First-principles data

At the DFT-HSE06 level, C substituting for N (C_N) in Ti2InN (titanium indium nitride) [R3m] (1 out of 7) (remark: doubtful: the average over energy may be far from the value at the Fermi level itself, and can even change the other way) shows a density of states within about 0.4 eV of the Fermi energy of 0.398 states/eV per atom.
According to optB86b-vdW, HfAs (hafnium arsenide) [R3m] has a density of states within about 0.4 eV of the Fermi energy of 0.295 states/eV per atom.
At the DFT (LDA) level, Ge substituting for Al (Ge_Al) (site 1 of 2) in RhNiAl2 intermetallic [P4/mmm] (1 out of 12) shows a density of states within about 0.4 eV of the Fermi energy of 0.495 states/eV per atom.
At the DFT-PBEsol level, PdNiGe (palladium nickel germanide) [P31m] shows a density of states within about 0.4 eV of the Fermi energy of 0.312 states/eV per atom.
At the BEEF-vdW level, Ag3Au3Cu intermetallic [Imm2] shows a density of states within about 0.4 eV of the Fermi energy of 0.264 states/eV per atom.
According to DFT-r2SCAN, RuCo2Cu4Au2 intermetallic [Immm] (remark: doubtful) has a density of states within about 0.4 eV of the Fermi energy of 0.622 states/eV per atom.
At the DFT-r2SCAN level, Zr5C3Sn2 [P-1] shows a density of states within about 0.4 eV of the Fermi energy of 0.288 states/eV per atom.
According to DFT-r2SCAN, Mn substituting for Ni (Mn_Ni) in Ni2Zr2Ge3 (nickel zirconium germanide) [P2_1/m] (1 out of 8) has a density of states within about 0.4 eV of the Fermi energy of 0.424 states/eV per atom.
At the BEEF-vdW level, As substituting for Sb (As_Sb) in Mg3Pd4Sb (magnesium palladium antimonide) [R-3m] (1 out of 4) shows a density of states within about 0.4 eV of the Fermi energy of 0.316 states/eV per atom.
According to DFT-PBEsol, Mn substituting for Co (Mn_Co) (site 1 of 2) in G-phase Ti6Co7Al16 (1 out of 7) has a density of states within about 0.4 eV of the Fermi energy of 0.824 states/eV per atom, an electron spin polarization in an energy window around EF of -8.38 %, a M_tot per cell of 2.732 μ_B and a largest atomic spin magnetic moment of 1.153 μ_B.
According to DFT-PBEsol, Eu2IrPt3 intermetallic [R-3m] has a density of states within about 0.4 eV of the Fermi energy of 2.652 states/eV per atom, an electron spin polarization in an energy window around EF of 80.38 %, a largest atomic spin magnetic moment of 6.487 μ_B and a ΔH_mix relative to EuPt2 (Fd-3m) and EuIr2 (Fd-3m) of 10.88 meV per atom.
At the LAK level, Y substituting for Ca (Y_Ca) in Sr2CaAu intermetallic [Cmcm] (1 out of 6) shows a density of states within about 0.4 eV of the Fermi energy of 0.958 states/eV per atom.
According to mBEEF, Ca6MgGa intermetallic [C2/m] has a density of states within about 0.4 eV of the Fermi energy of 0.722 states/eV per atom.
According to DFT-r2SCAN, RuAl6Si2 [P31m] has a density of states within about 0.4 eV of the Fermi energy of 0.281 states/eV per atom.
At the AM05 level, Mg4YAu5 intermetallic [P4/mmm] shows a density of states within about 0.4 eV of the Fermi energy of 0.389 states/eV per atom.
At the TM level, Rh2ZnSn4 [R-3m] shows a density of states within about 0.4 eV of the Fermi energy of 0.436 states/eV per atom.